Simulation summary

At the HSE06 level, O vacancy decorated with 2 H atoms near the amorphous HfO2/amorphous SiO2 interface (a-HfO2 side of interface 1, d = 0.3 Å) (remark: one site in one model; this method missed its lab check) shows a (+2/0) charge transition level above the VBM of amorphous HfO2 of 2.88 eV and a (0/-2) charge transition level above the VBM of amorphous HfO2 of 4.47 eV.